First-principles data

ZnTe (110)/AuBr (001) heterojunction by r2SCAN+rVV10 with HSE06 band edges -> valence band offset of ZnTe with respect to AuBr 0.580 eV, conduction band offset of ZnTe with respect to AuBr 0.111 eV
interface between V (110) and La2SiO5 (−101) by r2SCAN+rVV10 with HSE06 band edges -> n-type SBH 1.97 eV
VCr3Mn3Zn2SbS8 (P31m, #157) by r²SCAN -> ρ_calc 4.71 g/cm^3, cohesive energy of the solid 3.77 eV per atom, electronic DOS g(E_F) 0.103 per eV per atom
Ni2CoMn3 (P4/mmm, #123) by r²SCAN -> incompressibility 175 GPa
In (101)/LaOCl (001) stack by r2SCAN+rVV10 -> smallest cross-interface atomic separation 3.24 Å, potential step due to the interface dipole 0.0522 eV
MgGeN2 (010)/Bi2GeO5 (100) heterojunction by r2SCAN+rVV10 with HSE06 band edges -> valence band offset of MgGeN2 with respect to Bi2GeO5 0.610 eV, conduction band offset of MgGeN2 with respect to Bi2GeO5 1.24 eV
P213 RuSi(100) on Fddd RuAl2(111) by r2SCAN+rVV10 -> work of separation per unit area 3.51 J/m2, smallest cross-interface atomic separation 2.37 Å, potential step due to the interface dipole 0.462 eV
V(110) on SrO-ended SrTiO3(001) (cubic perovskite structure) by r2SCAN+rVV10 (remark: this method failed a lab check: a work of adhesion's change between two substrates) -> interface separation energy 1.53 J/m2, adhesion work (no more than twice the surface energy of the metal) 1.53 J/m2, θ_c 118 deg
Cu electrode on a-Al2O3 by r2SCAN with HSE06 band edges (remark: a learned potential made the glass; doubtful) -> p-type SBH 4.25 eV
PbO (100)/MgB9N (10-11) heterojunction, lattice match 2 by r2SCAN+rVV10 with HSE06 band edges -> valence band offset of PbO with respect to MgB9N -0.805 eV, conduction band offset of PbO with respect to MgB9N -0.259 eV
SnS2 (0001)/PtS (110) heterojunction by r2SCAN+rVV10 with HSE06 band edges -> valence band offset of SnS2 with respect to PtS -1.80 eV, conduction band offset of SnS2 with respect to PtS -1.09 eV
P63/mmc Ti2AlN(0001) on Pca21 HfO2(100) by r2SCAN+rVV10 -> smallest cross-interface atomic separation 2.00 Å, potential step due to the interface dipole 0.919 eV
AlFeNa2O4 (Pc, #7) by r2SCAN+U -> ρ_calc 3.08 g/cm^3, E_compound − E_competing phases 28 meV/atom
SiGe (110)–NiSi2 interface by r²SCAN -> interface energy E_int 0.977 J/m2
KF (100)/Gd2Ti2O7 (100) heterojunction by r2SCAN+rVV10 with HSE06 band edges (remark: 4f levels left out) -> valence band offset of KF with respect to Gd2Ti2O7 -2.69 eV, conduction band offset of KF with respect to Gd2Ti2O7 1.22 eV
MgGeN2 (100)/ZnO (10-10) heterojunction, lattice match 2 by r2SCAN+rVV10 with HSE06 band edges -> valence band offset of MgGeN2 with respect to ZnO 0.343 eV, conduction band offset of MgGeN2 with respect to ZnO 1.99 eV
Ni3W2P (P63/mmc, #194) by r²SCAN (remark: with spin-orbit coupling) -> E_compound − E_competing phases 60 meV/atom
Fe (111)/CdBr2 (0001) [4H polytype] stack by r2SCAN+rVV10 (remark: this method failed a lab check: work of separation) -> work of separation per unit area 0.605 J/m2
full-Heusler AlFeCo2 by r²SCAN -> V/N 11.3 Å3/atom
CaWO4 (001)/HfS3 (001) stack by r2SCAN+rVV10 -> work of separation per unit area 0.253 J/m2, smallest cross-interface atomic separation 2.98 Å, potential step due to the interface dipole 0.180 eV
TiC (100) on top of MoO3 (100) by r2SCAN+rVV10 with HSE06 band edges (remark: this method failed a lab check: a barrier's change between two metals on one substrate) -> n-type SBH 0.278 eV, p-type SBH 2.93 eV
IrOs2TiZrSc (P4mm, #99) by r²SCAN -> ρ_calc 12.86 g/cm^3, E_compound − E_competing phases 82 meV/atom, cohesive energy of the solid 7.03 eV per atom, electronic DOS g(E_F) 0.27 per eV per atom
RuO2 (100)/CaF2 (110) stack by r2SCAN+rVV10 -> smallest cross-interface atomic separation 2.02 Å, potential step due to the interface dipole 1.95 eV
interface of SiGe (31.25% Ge) with SiGe (68.75% Ge) on a (110) Si substrate by HSE06 + spin-orbit coupling -> conduction band offset of Si0.3125Ge0.6875 with respect to Si0.6875Ge0.3125 0.0468 eV, valence band offset of Si0.6875Ge0.3125 with respect to Si0.3125Ge0.6875 -0.402 eV, calculated energy gap of Si0.6875Ge0.3125 0.848 eV, calculated energy gap of Si0.3125Ge0.6875 0.492 eV